Computed values

RPBE//r2SCAN+rVV10 run on monoclinic ZrO2(001) hydroxylated to 7.5 bridging OH/nm², reaction O-Ti(NMe2)3* + H2O → O-Ti(NMe2)2(OH)* + HNMe2 (co-reactant's ligand exchange; following O-H* + Ti(NMe2)4 → O-Ti(NMe2)3* + HNMe2; the grafted Ti is bonded to two O and one OH of the surface), lateral cell size 1.07 nm² (remark: not checked against measurements) finished: energy change on reactant adsorption (adsorbed minus separated) = -0.20 eV, reaction energy after byproduct desorption, relative to the separated reactants = -1.17 eV, final-state energy with the by-product desorbed, referenced to the isolated reactants (best site found) = -1.76 eV, energy change on going from infinitely separated reactants to surface-bound products, before any desorb = -1.11 eV, ΔE_des (gaseous product) = -0.07 eV
r2SCAN with HSE06 band edges run on ordered ZnSe0.25S0.75 in P-43m, Si interstitial (Si_i), alloy with ordered site occupancies, growth conditions best suited to forming the defect, μ_Si − μ_Si(elemental) = 0 eV (remark: a lower state may be missing; not checked against measurements) finished: charge-state +2 formation energy (EF at the VB maximum) = 1.39 eV, charge-state +1 formation energy (EF at the VB maximum) = 2.77 eV, charge-state 0 formation energy (EF at the VB maximum) = 4.27 eV, charge-state -1 formation energy (EF at the VB maximum) = 6.99 eV, charge-state -2 formation energy (EF at the VB maximum) = 9.82 eV, ΔHf (EF = E_VBM + Eg/2) = 4.27 eV
RPBE on r2SCAN+rVV10 geometries run on one scandium atom on an unsupported hexagonal BN monolayer with a 21.8° tilt boundary of five- and seven-membered rings, with N-N bonds (remark: not checked against measurements; a trap on the path costs more to leave; from below, a trap on the path costs more to leave; the highest hop lies on one face, not in the crossing) finished: ΔE‡ for downward passage through the sheet, relative to the landing site on the upper face = 0.82 eV, penetration barrier from below, relative to the landing site = 1.06 eV
optB88-vdW//rev-vdW-DF2 run on reaction Al(CH3)I* → AlI* + CH3* on Al-terminated D0₂₃-ZrAl3(110) (remark: the same calculation in rev-vdW-DF2 missed its lab check) finished: reaction barrier measured from the adsorbed reactant = 0.41 eV
r2SCAN run on amorphous oxide of Ga and Zn in the atomic ratio 1:2, Zn atom (bonded to 5 O; to 4 O without the defect; 2.53 Å from the defect) at interstitial H (charge +1; as a hydroxyl; nearest metals Ga at 2.2 Å, Ga at 2.4 Å, Zn at 2.5 Å, Zn at 2.7 Å and Zn at 2.9 Å) (remark: such values missed their lab check; a learned potential made the glass) finished: C_Q(⁶⁷Zn) = -19.8 MHz, ηQ = 0.66
r2SCAN+rVV10 with HSE06 band edges run on arsenic triselenide (As2Se3) in C2/m, vanadium atom occupying an As lattice site, 4i Wyckoff site, 6 Se neighbours, mean distance 2.68 Å (remark: a charge may not be stable; a further charge may be stable; this method missed its lab check) finished: lowest stable charge state = -3 e
r2SCAN on HSE06 geometries run on diamond cubic Si in Fd-3m, As on Si's site next to S on Si's site, charge 0, spin 1/2, about Cs symmetry, nucleus: Si with 4 Si at 2.35 to 2.36 Å, 3.84 Å from the atom with the most spin, mean of 2 alike (remark: the cell is far too small for this state) finished: Voronoi spin population of the atom = 0.010 electrons
r2SCAN+rVV10//rev-vdW-DF2 run on NiCl on the Ni-terminated (100) surface of δ-Ni2Si (axes b < a < c) bearing 15.3 Si atoms per nm², lateral cell area: 1.05 nm² (remark: the same calculation in rev-vdW-DF2 missed its lab check on clean surfaces; a bond is so stretched that an adsorbate may be little more than its pieces) finished: formation energy relative to Ni(s), HCl(g) and H2(g) = -1.52 eV, adsorption energy penalty vs. the clean surface (positive = weaker binding) = -0.07 eV
PBEsol molecular dynamics run on GaN(0001), with three Cl for every four top Ga atoms, one impact of a neutral 35 eV Ar atom, incident along the normal, on a line that passes 1.42 Å from Cl 1.8 Å above the top and 0.16 Å from Ga 0.1 Å below the top, slab at 0 K (remark: not checked against measurements; one trajectory, not a mean) finished: post-relaxation number of broken bonds between the remaining slab atoms = 3, number of bonds formed in the slab between the remaining atoms after relaxation = 2
ωB97M-V/SMD//B3LYP-D4 with no outer waters run on aqueous conversion of [Pd(C2H6NO)(H2O)2]⁺ (square planar, singlet, ligand bound by 1 alcohol O and 1 amine N) to [Pd(C2H7NO)(OH)(H2O)2]⁺ (square planar, singlet, ligand bound by 1 amine N, protonated at alcohol O), balanced by liquid water; ligand, in any protonation state: ethanolamine (remark: not checked against measurements) finished: change in standard Gibbs free energy at 25 °C = 15.3 kJ mol⁻¹
r2SCAN on HSE06 geometries run on 4H-silicon carbide, Cl–C complex (Cl_C–C_Si), 4H polytype, charge 0, spin 1/2, on the hexagonal site of C and the quasi-cubic site of Si, about Cs symmetry, nucleus: C with 3 C at 1.60 to 1.61 Å, part of the defect, 4.25 Å from the atom with the most spin (remark: in a test radical the isotropic part was over 25% off the all-electron value) finished: carbon-13 contact hyperfine coupling = 3.33 MHz, ¹³C anisotropic hyperfine parameter b (A∥ = a + 2b) = 0.17 MHz
r2SCAN on HSE06 geometries run on ordered Hf0.5Zr0.5O2 in Pc, Si–Al complex (Si_Hf–Al_Zr), polar orthorhombic phase, Hf and Zr in alternate (001) planes, charge 0, spin 1/2, about C1 symmetry, nucleus: O with 1 Si at 1.79 Å, 1 Zr at 2.50 Å and 1 Hf at 2.74 Å, with the most spin (remark: a lower, rearranged state exists) finished: e²qQ/h for ¹⁷O = -10.2 MHz, Voronoi spin population of the atom = 0.683 electrons
ωB97M-V//ωB97X-D3(BJ) run on reactant complex of the gas-phase oxidative addition Cu(acac) + N2H4 → Cu(acac)(NH2)2, singlet; acac: acetylacetonate (remark: not checked against measurements) finished: H_rel (298 K, separated reactants as zero) = -118.5 kJ mol⁻¹
r2SCAN run on amorphous multicomponent oxide with In, Ga and Zn cations in a mole ratio of 1:1:2, H atom (neighbours Zn at 1.76 Å (which has 4 O), Zn at 1.77 Å (4 O); nearest O at 2.50 and 2.52 Å) at interstitial H (charge -1; as H on metal; nearest metals Zn at 1.8 Å, Zn at 1.8 Å, Zn at 2.5 Å, Zn at 2.7 Å and In at 3.0 Å) (remark: such values missed their lab check, which had only other elements; a learned potential made the glass; usually not the lowest form at this charge) finished: electric quadrupole coupling constant C_Q of the ²H nucleus = -0.031 MHz, ηQ = 0.77
PW6B95-D3(BJ)//ωB97X-D3(BJ) run on gas-phase abstraction Rh(EtCp)(CO)2 + H → Rh(cyclo[C(CHCH3)CHCHCHCH])(CO)2 + H2 (remark: the same calculation in ωB97M-V missed its lab check on transition metals' reaction enthalpies) finished: heat of reaction ΔH at 298 K = -74.2 kJ mol⁻¹
G0W0@ωB97X-D3(BJ)//ωB97X-D3(BJ) run on gaseous NbF5(PMe3), name: pentafluoro(trimethylphosphine)niobium (remark: not checked against measurements) finished: ionization energy of occupied level 13, counted from the highest, degenerate levels grouped = 16.2 eV, ionization energy of occupied level 14, counted from the highest, degenerate levels grouped = 16.7 eV, ionization energy of occupied level 15, counted from the highest, degenerate levels grouped = 17.0 eV, ionization energy of occupied level 16, counted from the highest, degenerate levels grouped = 18.8 eV, ionization energy of occupied level 17, counted from the highest, degenerate levels grouped = 23.4 eV, ionization energy of occupied level 18, counted from the highest, degenerate levels grouped = 25.3 eV
r2SCAN+rVV10 run on Ge(111), with one H on each top Ge atom, after adsorbing 0.8 HCl per nm², 1.25 nm² cell (remark: a rebuilt layer, which a real surface needn't reach; from a provisional projection) finished: arithmetic mean of the Cl-Ge ICOHP over added Cl atoms bonded to 1 Ge = -5.71 eV, ICOBI_avg (Cl–Ge) for added Cl with 1 Cl–Ge bonds = 0.81
PBEsol on rescaled r2SCAN geometries run on tantalum nitride (TaN) in Fm-3m, free-standing [111] NW (diameter 0.65 nm), 24 atoms per unit cell, composition Ta12N12 (remark: this method missed its lab check on elements' work functions; partly reconstructed from the ideal cut; counted from a Fermi level inside its gap) finished: work function Φ = 3.45 eV
HSE06 run on polar orthorhombic hafnium oxide in Pca21, O–Si complex (O_i–Si_Hf), charge -1, spin 1/2, about C1 symmetry, nucleus: O with 1 Si at 1.76 Å, 1 O at 1.98 Å and 2 Hf at 2.13 to 2.26 Å, part of the defect and with the most spin (remark: this charge is never the stable one; the electron may be partly the host's own; the sign means little, as η is near 1) finished: e²qQ/h for ¹⁷O = -5.67 MHz, quadrupolar asymmetry parameter ηQ = 0.93
rev-vdW-DF2 run on Ru(CH2C(CH)CH2) fragment adsorbed on the (110) surface of RuAl terminated by both aluminum and ruthenium finished: net Bader charge of the adsorbate = -1.17 e, work-function difference between the surface with and without the adsorbate, one adsorbate per 1.01 nm² = -0.60 eV, wavenumber of the stiffest harmonic adsorbate mode = 3089 cm⁻¹
transition-state theory on RPBE with r2SCAN+rVV10's prefactor run on single Sn adatom at an A step (with a square microfacet) of Re(0001) (remark: the same calculation in r2SCAN+rVV10 missed its lab check on barriers; the prefactor is assumed, and may be tenfold off) finished: kex,down per path (T = 25 °C) = 80 s⁻¹, kex,down per path (T = 100 °C) = 8700 s⁻¹, kex,down per path (T = 250 °C) = 1.8e+06 s⁻¹, kex,down per path (T = 400 °C) = 3.5e+07 s⁻¹
r2SCAN ΔSCF on r2SCAN+rVV10 geometries run on adsorbate-free W (110) facet, C atom (bonded to H, 2 C and Mo; C-C 1.45 to 1.48 Å, C-Mo 2.27 Å) of intact adsorbed Mo(C6H6)2, coverage 0.88 × 10¹⁴ cm⁻² (remark: its lab check passed, but had no case like this; partly dissociated, with a bond stretched by over 18%) finished: C 1s core-level binding energy (CLBE, Fermi-level reference, aligned to one measured peak) = 283.66 eV
rev-vdW-DF2 run on SiH3I(ads) on the mixed Sc–Si termination of ScSi(010) (unit cell edges c < a < b) (remark: a pose with a barely broken bond is lower; some starts fell apart, so it may be short-lived) finished: smallest bond length between Si of the adsorbate and Sc of the surface = 2.74 Å, shortest adsorbate-surface Si-Si bond length = 2.88 Å, smallest bond length between H of the adsorbate and Sc of the surface = 1.98 Å, smallest bond length between I of the adsorbate and Sc of the surface = 3.23 Å, longest silicon-hydrogen bond length in the adsorbate = 1.67 Å, r(Si–I) within the adsorbate = 2.82 Å
LAK with a full core hole on r2SCAN geometries run on amorphous multicomponent oxide with In, Ga and Zn cations in a mole ratio of 1:4:1, O atom (neighbours Ga at 1.82 Å (which has 4 O), Ga at 1.85 Å (4 O)), pristine, quenched model 6, 1 eV broadening, energies calibrated against the measured ZnO peak (remark: not checked against measurements; a learned potential made the glass) finished: σ_peak (O K-edge absorption, 1st of 2 peaks) = 1.30 Mb, X-ray absorption cross-section σ at the 2nd of 2 O K-edge peaks = 0.47 Mb
ωB97M-V//r2SCAN+rVV10 run on (100) surface of β-ZrF4, reaction Zr(NMe3)* + 4 F* → Zr vacancy + ZrF4(NMe3)(g) at a top Zr atom (originally bonded to 6 F), A = 1.54 nm² per surface cell (remark: not checked against measurements) finished: energy to desorb the etch product = 4.05 eV
r2SCAN run on aluminum nitride (AlN) in F-43m, under [110] uniaxial tensile stress finished: volume strain εV in tension at ε = 15% = 3.6 %, volume strain εV in tension at ε = 17.5% = 2.6 %, volume strain εV in tension at ε = 18.6% = 1.9 %, volume strain εV in tension at ε = 20% = 0.6 %
rev-vdW-DF2 run on amorphous InGaZnO4 with 6.9 OH per nm², band of the antisymmetric Si-Cl stretch of Cl bonded to Si (3 modes per cell) at the reacting site before the step O-H* + O-Si(SiCl3)Cl2* → (O)2Si(SiCl3)Cl* + HCl (earlier: Si2Cl6 binds at O-H and loses Cl as HCl; SiCl3 = trichlorosilyl), 1.2 nm² cell (remark: one small patch, and a learned potential made the glass) finished: mean bond length ⟨r⟩ of the stretching bonds = 2.064 Å
G0W0@ωB97X-D3(BJ)//ωB97X-D3(BJ) run on gaseous NiOCl, name: chlorooxonickel (remark: not checked against measurements) finished: ionization energy of occupied level 7, counted from the highest, degenerate levels grouped = 13.0 eV, ionization energy of occupied level 8, counted from the highest, degenerate levels grouped = 13.2 eV, ionization energy of occupied level 9, counted from the highest, degenerate levels grouped = 13.4 eV, ionization energy of occupied level 10, counted from the highest, degenerate levels grouped = 13.6 eV, ionization energy of occupied level 11, counted from the highest, degenerate levels grouped = 13.7 eV, ionization energy of occupied level 12, counted from the highest, degenerate levels grouped = 14.6 eV
LAK on r2SCAN geometries run on amorphous oxide of Ga and Zn in the atomic ratio 1:1, Zn atom (bonded to 5 O; to 4 O without the defect; 3.72 Å from the defect) at an O vacancy (charge +2; the missing O was bonded to 2 Ga and 1 Zn; nearest metals Zn at 2.1 Å, Ga at 2.1 Å, Ga at 2.5 Å, Ga at 3.1 Å and Ga at 3.7 Å) (remark: such values missed their lab check; a learned potential made the glass; includes a lasting rearrangement of the glass) finished: C_Q(⁶⁷Zn) = 18.9 MHz
HSE06 (relaxed in HSE06) run on oxygen vacancy (V_O) in amorphous indium antimony oxide with In:Sb = 5:1, EF = E_CBM, μ = ½E(O2) (remark: a learned potential made the glass; not checked against measurements; some of its traps are shallow in r2SCAN, and may ionise in a larger cell; at some sites another trap is over 1 eV lower) finished: standard deviation of the defect formation energy across sites (q = 0) = 0.47 eV
unimolecular rate theory on PBE0-D3(BJ) run on gaseous cyclo[C(CHCHO)CHCHCHCH], 10 Pa in 100 Pa of N2 (remark: the same calculation in ωB97M-V missed its lab check on main-group rates; faster routes may be missing) finished: log₁₀ k_uni,tot (s⁻¹), upper bound for one-step decomposition at T = 100 °C = -23.7, log₁₀ k_uni,tot (s⁻¹), upper bound for one-step decomposition at T = 200 °C = -15.1, log₁₀ k_uni,tot (s⁻¹), upper bound for one-step decomposition at T = 300 °C = -9.5, log₁₀ k_uni,tot (s⁻¹), upper bound for one-step decomposition at T = 400 °C = -5.6, lower-limit temperature for total one-step unimolecular decomposition at 0.01 s⁻¹ = 525 °C
r2SCAN+rVV10 run on N2 adsorbed on bare In0.5Ga0.5As(110), coverage 0.69 per nm², intact (remark: the alloy is an ordered stand-in) finished: net Bader charge of the adsorbate = -0.02 e, VL shift upon adsorption = -0.10 eV